Calculated properties

| compound | symmetry | case | theory | remark | result |
|---|---|---|---|---|---|
| SiO2 in the α-cristobalite phase with 4.9 F atoms per nm² on its (101) facet | - | recoil ejection of F from the surface, kick 25° from the outward normal at a random open azimuth to the F atom, which has 1 F-Si bond to the surface and is outermost, 1.63 nm² cell at 0 K, one trajectory after a recoil of 8.116 eV | r2SCAN molecular dynamics | - | peak restoring force on F 4.96 eV/Å; outward z-displacement of F at max. force 0.40 angstrom; θ_exit (from the surface normal, as the F comes clear) 28 °; in-plane E_k of the F recoil as it escapes the surface 0.14 eV; lattice kinetic energy as the departing F atom clears the slab 0.19 eV; Δr_max of the slab atoms as the ejected F comes clear 0.48 angstrom |
| beta-N4Si3 | P63/m, hexagonal | C_Si-O_N associate, charge -1, C1 symmetry, atom: the defect's O, with 2 Si as neighbours | r2SCAN meta-GGA | - | largest eigenvalue of the on-site force-constant matrix (all other atoms held fixed) 50.2 eV/Å²; on-site force constant along the intermediate principal axis (all other atoms fixed) 14.8 eV/Å²; on-site IFC (softest axis, other atoms fixed) 5.99 eV/Å² |
| the aqueous conversion of [Sn(C2H4NO2)(H2O)2]⁺ (distorted seesaw, singlet, ligand bound by 1 amine N and 1 carboxyl O) to [Sn(C2H5NO2)(OH)(H2O)2]⁺ (seesaw, singlet, ligand bound by 1 carboxyl O, protonated at amine N) | - | balanced by liquid water; ligand, in any protonation state: glycinate | r2SCAN-D4/SMD//B3LYP-D4 with no outer waters | not checked against measurements | standard Gibbs energy difference (products − reactants) at 25 °C 4.1 kJ/mol |
| interstitial H in amorphous In-Ga-Zn oxide (In:Ga:Zn = 1:1:2) | - | - | HSE06 hybrid DFT | a learned potential made the glass; not checked against measurements; only 11 of 32 sites gave a value; in r2SCAN it would probably ionise first at some sites; a larger cell would probably lower r2SCAN's barrier at most sites | σ_sites of the minimum single-hop barrier for H moving from a metal to a hydroxyl, q = -1 0.32 eV |
| amorphous In-Ga-Zn oxide (In:Ga:Zn = 1:3:2) | - | Zn atom (bonded to 4 O; 2.36 Å from the defect) at an O vacancy holding one H (charge -1; as H on metal; the missing O was bonded to 3 Ga; nearest metals Ga at 1.4 Å, In at 2.1 Å, Zn at 2.4 Å, Ga at 3.3 Å and Ga at 3.4 Å) | r2SCAN meta-GGA | not checked against measurements; a learned potential made the glass; metals trap two of the electrons, and in HSE06 such forms are almost never as stable as charge +1; without the cell's charged background, about 0.2 eV higher per unit of positive charge; with the core hole its sign may differ | initial-state ΔBE(Zn 1s) vs. the Zn mean in the defect-free film 0.12 eV; initial-state chemical shift of the Zn 1s XPS binding energy from the same atom's defect-free value 0.07 eV |
| breakup of surface-bound SiH2Cl into an adsorbed SiHCl fragment and one hydrogen adatom on the scandium/silicon-terminated (010) face of ScSi (c the shortest axis, b the longest) | - | - | RPBE//rev-vdW-DF2 | no saddle, as the path falls straight to the products | energy barrier of the proposed pathway from the adsorbed reactant 0.29 eV |
| gas-phase reaction GeMe3(CH2Ph) → GeMe3 + CH2Ph | - | - | ωB97M(2)//PBE0-D3(BJ) | - | bond dissociation enthalpy at 298 K 298.2 kJ/mol |
| a-In–Ga–Zn–O with cation ratio In:Ga:Zn = 2:2:1 | - | In atom (bonded to 6 O; to 5 O without the defect; 3.72 Å from the defect) at interstitial H (charge -1; as H on metal; nearest metals In at 1.7 Å, Ga at 2.5 Å, Ga at 2.6 Å, Ga at 3.3 Å and Ga at 3.3 Å) | LAK on r2SCAN geometries | such values missed their lab check, which had only other elements; a learned potential made the glass; the structure isn't a minimum in HSE06; usually not the lowest form at this charge | ¹¹⁵In quadrupolar coupling constant C_Q 115 MHz |
| amorphous HfO2 surface with an OH density of 6.7 nm⁻² | - | reaction O-H* + Ru(EtCp)2 → O-Ru(EtCp)* + EtCpH (Ru(EtCp)2 = bis(ethylcyclopentadienyl)ruthenium) at a full inhibitor layer of bis(dimethylamino)dimethylsilane (bound by SiMe2(NMe2)2 + H* → SiC4H12N* + C2H7N; 1.7 per nm²), 1.19 nm² slab cell, gas phase at 10 Pa | transition-state theory on optB88-vdW//r2SCAN+rVV10 | not checked against measurements; a surface atom is drawn up, over an unknown barrier; an unconfirmed saddle; one patch of a glass that a learned potential made; with estimated vibrations | Arrhenius activation energy E_a with the adsorbed state as initial state, T = 250 °C 3.50 eV; base-10 logarithm of the unimolecular rate constant from the adsorbed state in s⁻¹ at 250 °C -21.3; log10 of the reverse rate constant in s⁻¹ at 250 °C 7.6; base-10 logarithm of the reactive sticking coefficient, 250 °C -30.9 |
| cubic O3Sc2 | Ia-3, cubic | H_O | G₀W₀@r2SCAN + r2SCAN relaxation energies | the host's gap may be too narrow; the carriers probably lie mostly on the host's atoms; not converged with the cell's size; not checked against measurements | (+/0) thermodynamic transition level above the valence band edge 5.59 eV |
| amorphous TiO2 with 4.1 OH per nm² | - | reaction [C6H6N]* + TiCl4 → Cl* + [C6H6N]TiCl3 at a full inhibitor layer of aniline (bound by aniline + OH* → C6H6N* + H2O; 2.7 per nm²), 1.46 nm² cell | optB88-vdW//r2SCAN+rVV10 | not checked against measurements; a lower path may exist; from a constrained structure, not a true saddle; one patch of a glass that a learned potential made; the products lie above the transition state; the top may be a constrained point on the way into the layer | ΔE‡ relative to the separated reactants -0.76 eV |
| Cl_i in a-In-Zn-O (In:Zn = 1:5) | - | at a site where it rests at charge -1 as a chloride ion, with Cl bonded to Zn at 2.45 Å, Zn at 2.46 Å, Zn at 2.51 Å, In at 2.73 Å, Fermi level at the conduction band minimum, against ½Cl2 | r2SCAN meta-GGA | a learned potential made the glass; not checked against measurements; one site in one model | charged-state formation energy (q = -1) -0.55 eV |
| pristine (001) facet of C54-type TiSi2 | - | surface Si atom (bonded to 2 Si and 4 Ti, and to Hf of the adsorbate; level with the adsorbate-free surface's top heavy atom) beside intact adsorbed HfCp(NMe2)3, surface concentration Γ = 0.64 nm⁻² | RPBE ΔSCF on r2SCAN+rVV10 geometries | its lab check passed, but had no case like this; the thin slab distorts; the surface is metastable, as it has a lower form; partly dissociated, with a bond stretched by over 18% | Fermi-referenced Si 2p3/2 XPS binding energy calibrated to a single measured peak 98.98 eV; ΔE_B(Si 2p3/2) relative to the substrate line -0.10 eV |
| AlN(10-10) surface, no adsorbates or surface termination groups | - | reaction SiMe3(NMe2) → SiMe3* + NMe2* (dissociative adsorption), periodic surface cell, 0.93 nm² | r2SCAN+rVV10 | not checked against measurements | binding energy before reaction (negative if bound) -1.91 eV; E(product) − E(separated reactants) -2.65 eV |
| the gas-phase oxidative addition RhCl(CO)2 + HI → RhHClI(CO)2 | - | - | transition-state theory with Eckart tunneling on ωB97M-V//ωB97X-D3(BJ) | this method missed its lab check on rates; in ωB97M-V at 300 °C it's limited by collisions, so only an upper bound; overstated, as the saddle lies below the reactants; may be far slower at low pressure | log10 of the per-collision reaction probability at 100 °C in the high-pressure limit 0.0; log10 of the per-collision reaction probability at 200 °C in the high-pressure limit 0.0; log10 of the per-collision reaction probability at 300 °C in the high-pressure limit -0.1; log10 of the per-collision reaction probability at 400 °C in the high-pressure limit -0.3 |
| a-Ga-Zn-O (cation ratio Ga:Zn = 1:5) | - | O atom (bonded to 2 Ga and 1 Zn; to 2 Ga and 2 Zn without the defect; 3.73 Å from the defect) at interstitial H (charge -1; as a hydroxyl; nearest metals Zn at 2.2 Å, Ga at 2.3 Å, Zn at 2.5 Å, Zn at 2.6 Å and Zn at 2.7 Å) | LAK on r2SCAN geometries | such values missed their lab check; a learned potential made the glass; metals trap two of the electrons, and in HSE06 such forms are almost never as stable as charge +1; includes a lasting rearrangement of the glass | NQCC C_Q for ¹⁷O 3.99 MHz |